Simulation summary

Si(100)-(2×1), with one H on each dimer atom, etch step (*O)2(*SiH)SiF + HF(g) + H2O(g) → (*O)(*SiH)SiF2 + *OH + H2O(g) (HF breaking the Si-O back bond, with H2O as the proton's relay; O inserted in two of its back bonds), 1.18 nm² cell / RPBE//r²SCAN+rVV10 (remark: r2SCAN+rVV10 missed its lab check on barriers) / activation barrier (from the adsorbed state): 0.84 eV / transition-state energy (relative to the separated reactants): 0.66 eV / reverse barrier (from the adsorbed products): 0.81 eV
methylated amorphous SiO2 (a model of SiOCH), with 2.8 Si-CH3 and 1.4 OH per nm², reaction O-H* + Ru(dmpd)2 → O-Ru(dmpd)* + Hdmpd (Ru(dmpd)2 = bis(2,4-dimethylpentadienyl)ruthenium), 1.45 nm² cell / rev-vdW-DF2//r²SCAN+rVV10 (remark: r2SCAN+rVV10 missed its lab check on barriers; one patch of a glass that a learned potential made; the saddle may be that of another motion; the slab may have a lower form) / activation barrier (from the adsorbed state): 1.28 eV / transition-state energy (relative to the separated reactants): 0.50 eV
pristine Co(0001), reaction C4H9S* → C4H9* + S* at a full inhibitor layer of butanethiol (bound by BuSH → C4H9S* + ½ H2; 6.1 per nm²), surface cell area 1.47 nm² / rev-vdW-DF2//r²SCAN+rVV10 (remark: r2SCAN+rVV10 missed its lab check on layers' densities and losses; other bonds change too) / activation barrier: 0.92 eV
clean TiN (100) facet, reaction [C5H4N]* + Ru(tmm)(CO)3 → [C5H4N]Ru(tmm)(CO)2* + CO (Ru(tmm)(CO)3 = tricarbonyl(trimethylenemethane)ruthenium) at a full inhibitor layer of pyridine (bound by pyridine → C5H4N* + ½ H2; 4.5 per nm²), surface cell area 1.78 nm² / r²SCAN+rVV10 (remark: not checked against measurements; from a constrained structure, not a true saddle; its electronic state is in doubt) / activation barrier (from the adsorbed state): 6.72 eV